Pd₂BiBa₃O₉ (C2/c) by r2SCAN -> Drude plasma energy ħΩ_p 1.31 eV, Fermi velocity vF (rms) 1.82 ×10⁵ m/s, ρ0 × λ 54.7 ×10⁻¹⁶ Ω m², minimum unscreened plasma frequency 1.12 eV, plasma frequency along the direction where it is highest 1.44 eV, ρλ product along the best axis 47.9 ×10⁻¹⁶ Ω m²
Co₂HfY₂ (Immm) by r2SCAN -> Drude plasma energy ħΩ_p 2.70 eV, Fermi velocity vF (rms) 2.69 ×10⁵ m/s, ρ0 × λ 19.5 ×10⁻¹⁶ Ω m², minimum unscreened plasma frequency 1.70 eV, plasma frequency along the direction where it is highest 3.11 eV, ρλ product along the best axis 14.9 ×10⁻¹⁶ Ω m²
GaY₄AsS₂ (P2/m) by r2SCAN -> Drude plasma energy ħΩ_p 2.56 eV, Fermi velocity vF (rms) 5.37 ×10⁵ m/s, ρ0 × λ 41.4 ×10⁻¹⁶ Ω m², minimum unscreened plasma frequency 2.47 eV, plasma frequency along the direction where it is highest 2.73 eV, ρλ product along the best axis 38.8 ×10⁻¹⁶ Ω m²
BiSc₂P (R-3m) by r2SCAN -> Drude plasma energy ħΩ_p 3.11 eV, Fermi velocity vF (rms) 5.55 ×10⁵ m/s, ρ0 × λ 28.9 ×10⁻¹⁶ Ω m², minimum unscreened plasma frequency 2.33 eV, plasma frequency along the direction where it is highest 3.43 eV, ρλ product along the best axis 24.7 ×10⁻¹⁶ Ω m²
Al₄Ni₅Mn (P4/mmm) by r2SCAN -> Drude plasma energy ħΩ_p 5.86 eV, Fermi velocity vF (rms) 5.85 ×10⁵ m/s, ρ0 × λ 8.95 ×10⁻¹⁶ Ω m², minimum unscreened plasma frequency 5.50 eV, plasma frequency along the direction where it is highest 6.03 eV, ρλ product along the best axis 8.44 ×10⁻¹⁶ Ω m²
Zn₄CuMg₅ (P4/mmm) by r2SCAN -> Drude plasma energy ħΩ_p 7.93 eV, Fermi velocity vF (rms) 11.9 ×10⁵ m/s, ρ0 × λ 9.71 ×10⁻¹⁶ Ω m², minimum unscreened plasma frequency 7.76 eV, plasma frequency along the direction where it is highest 8.01 eV, ρλ product along the best axis 9.47 ×10⁻¹⁶ Ω m²
Co3Ni12Rh (P4/mmm) by r2SCAN -> Drude plasma energy ħΩ_p 5.56 eV, Fermi velocity vF (rms) 3.54 ×10⁵ m/s, ρ0 × λ 7.57 ×10⁻¹⁶ Ω m², minimum unscreened plasma frequency 5.40 eV, plasma frequency along the direction where it is highest 5.64 eV, ρλ product along the best axis 7.37 ×10⁻¹⁶ Ω m²
IrRhFe (I4mm) by r2SCAN -> Drude plasma energy ħΩ_p 4.60 eV, Fermi velocity vF (rms) 3.31 ×10⁵ m/s, ρ0 × λ 8.76 ×10⁻¹⁶ Ω m², minimum unscreened plasma frequency 3.64 eV, plasma frequency along the direction where it is highest 5.01 eV, ρλ product along the best axis 7.70 ×10⁻¹⁶ Ω m²
Sr2AuIn8 (P4/mmm) by r2SCAN -> Drude plasma energy ħΩ_p 5.19 eV, Fermi velocity vF (rms) 7.71 ×10⁵ m/s, ρ0 × λ 15.3 ×10⁻¹⁶ Ω m², minimum unscreened plasma frequency 4.23 eV, plasma frequency along the direction where it is highest 5.61 eV, ρλ product along the best axis 13.7 ×10⁻¹⁶ Ω m²
Zn₄Sr₃Ge₄ (Immm) by r2SCAN -> Drude plasma energy ħΩ_p 3.00 eV, Fermi velocity vF (rms) 5.58 ×10⁵ m/s, ρ0 × λ 32.9 ×10⁻¹⁶ Ω m², minimum unscreened plasma frequency 1.21 eV, plasma frequency along the direction where it is highest 3.66 eV, ρλ product along the best axis 22.3 ×10⁻¹⁶ Ω m²
Ag7Te (Fm-3m) by r2SCAN -> Drude plasma energy ħΩ_p 5.22 eV, Fermi velocity vF (rms) 10.0 ×10⁵ m/s, ρ0 × λ 19.0 ×10⁻¹⁶ Ω m²
Ca2ZnAl (P4/mmm) by r2SCAN -> Drude plasma energy ħΩ_p 5.37 eV, Fermi velocity vF (rms) 7.19 ×10⁵ m/s, ρ0 × λ 13.1 ×10⁻¹⁶ Ω m², minimum unscreened plasma frequency 4.71 eV, plasma frequency along the direction where it is highest 5.67 eV, ρλ product along the best axis 12.0 ×10⁻¹⁶ Ω m²
ZrBeTe (Cmmm) by r2SCAN+rVV10 -> Drude plasma energy ħΩ_p 3.04 eV, Fermi velocity vF (rms) 5.48 ×10⁵ m/s, ρ0 × λ 30.5 ×10⁻¹⁶ Ω m², minimum unscreened plasma frequency 1.09 eV, plasma frequency along the direction where it is highest 3.87 eV, ρλ product along the best axis 19.8 ×10⁻¹⁶ Ω m²
CoBiS₂ (R-3m) by r2SCAN -> Drude plasma energy ħΩ_p 5.16 eV, Fermi velocity vF (rms) 12.3 ×10⁵ m/s, ρ0 × λ 22.9 ×10⁻¹⁶ Ω m², minimum unscreened plasma frequency 1.22 eV, plasma frequency along the direction where it is highest 6.26 eV, ρλ product along the best axis 15.6 ×10⁻¹⁶ Ω m²
GaZnMg₆ (I4/mmm) by r2SCAN -> Drude plasma energy ħΩ_p 7.58 eV, Fermi velocity vF (rms) 11.0 ×10⁵ m/s, ρ0 × λ 9.78 ×10⁻¹⁶ Ω m², minimum unscreened plasma frequency 7.48 eV, plasma frequency along the direction where it is highest 7.78 eV, ρλ product along the best axis 9.19 ×10⁻¹⁶ Ω m²
AuBaGe (P2₁3) by r2SCAN -> Drude plasma energy ħΩ_p 1.37 eV, Fermi velocity vF (rms) 2.73 ×10⁵ m/s, ρ0 × λ 77.6 ×10⁻¹⁶ Ω m²
Bi₄PdRhSr₂ (Amm2) by r2SCAN+rVV10 -> Drude plasma energy ħΩ_p 3.06 eV, Fermi velocity vF (rms) 5.15 ×10⁵ m/s, ρ0 × λ 29.2 ×10⁻¹⁶ Ω m², minimum unscreened plasma frequency 1.86 eV, plasma frequency along the direction where it is highest 3.81 eV, ρλ product along the best axis 20.6 ×10⁻¹⁶ Ω m²
Ir₃TiB₄ (P6₃/m) by r2SCAN -> Drude plasma energy ħΩ_p 2.72 eV, Fermi velocity vF (rms) 2.55 ×10⁵ m/s, ρ0 × λ 19.1 ×10⁻¹⁶ Ω m², minimum unscreened plasma frequency 2.22 eV, plasma frequency along the direction where it is highest 3.51 eV, ρλ product along the best axis 12.3 ×10⁻¹⁶ Ω m²
Rh₆Mn₅Mg (Immm) by r2SCAN -> Drude plasma energy ħΩ_p 3.34 eV, Fermi velocity vF (rms) 2.98 ×10⁵ m/s, ρ0 × λ 15.2 ×10⁻¹⁶ Ω m², minimum unscreened plasma frequency 1.87 eV, plasma frequency along the direction where it is highest 4.45 eV, ρλ product along the best axis 8.92 ×10⁻¹⁶ Ω m²
PdMo₂Ta₃ (P4/mmm) by r2SCAN -> Drude plasma energy ħΩ_p 4.59 eV, Fermi velocity vF (rms) 4.42 ×10⁵ m/s, ρ0 × λ 11.5 ×10⁻¹⁶ Ω m², minimum unscreened plasma frequency 4.41 eV, plasma frequency along the direction where it is highest 4.92 eV, ρλ product along the best axis 11.2 ×10⁻¹⁶ Ω m²
Zn₄MgSr₂Ge₃ (P-4m2) by r2SCAN -> Drude plasma energy ħΩ_p 3.47 eV, Fermi velocity vF (rms) 6.40 ×10⁵ m/s, ρ0 × λ 29.0 ×10⁻¹⁶ Ω m², minimum unscreened plasma frequency 1.47 eV, plasma frequency along the direction where it is highest 4.12 eV, ρλ product along the best axis 20.9 ×10⁻¹⁶ Ω m²
Pt₂La₂Te (I4/mmm) by r2SCAN+rVV10 -> Drude plasma energy ħΩ_p 2.74 eV, Fermi velocity vF (rms) 3.88 ×10⁵ m/s, ρ0 × λ 28.8 ×10⁻¹⁶ Ω m², minimum unscreened plasma frequency 1.96 eV, plasma frequency along the direction where it is highest 3.05 eV, ρλ product along the best axis 23.8 ×10⁻¹⁶ Ω m²
Ir₂Ca₃As₄ (C2/m) by r2SCAN -> Drude plasma energy ħΩ_p 2.84 eV, Fermi velocity vF (rms) 4.08 ×10⁵ m/s, ρ0 × λ 26.3 ×10⁻¹⁶ Ω m², minimum unscreened plasma frequency 1.31 eV, plasma frequency along the direction where it is highest 3.63 eV, ρλ product along the best axis 16.7 ×10⁻¹⁶ Ω m²
MoLaON₂ (P2₁/c) by r2SCAN -> Drude plasma energy ħΩ_p 3.67 eV, Fermi velocity vF (rms) 6.83 ×10⁵ m/s, ρ0 × λ 25.1 ×10⁻¹⁶ Ω m², minimum unscreened plasma frequency 2.74 eV, plasma frequency along the direction where it is highest 4.94 eV, ρλ product along the best axis 14.5 ×10⁻¹⁶ Ω m²